Calculated properties

HSE06 + one-dimensional multiphonon theory gives N_As–H_i in zinc-blende GaAs (net spin 0 μB at charge +1 and 1 μB at charge 0) (remark: such values missed their lab check badly, and real capture can be far faster) a σ_p (direct multiphonon, 150 K, q = 0) of 5.6e-20 cm², a σ_p (direct multiphonon, 450 K, q = 0) of 2.8e-17 cm², a direct multiphonon rate coefficient for hole capture at T = 300 K into the defect with initial charge q = 0 of 5.3e-11 cm³/s and a local Arrhenius activation energy of the cross-section for capturing a hole at charge 0, near 300 K of 0.15 eV.

HSE06 + one-dimensional multiphonon theory gives Ta_Ga in CuAu-I ordered In0.5Ga0.5As (P-4m2) (net spin 0 μB at charge +2 and 1 μB at charge +1) (remark: other routes probably dominate; such values missed their lab check badly, and real capture can be far faster) a σ_p (direct multiphonon, 150 K, q = +1) of 8.7e-20 cm², a σ_p (direct multiphonon, 450 K, q = +1) of 8.3e-20 cm², a direct multiphonon rate coefficient for hole capture at T = 300 K into the defect with initial charge q = +1 of 1.6e-12 cm³/s and a local Arrhenius activation energy of the cross-section for capturing a hole at charge +1, near 300 K of 0.00 eV.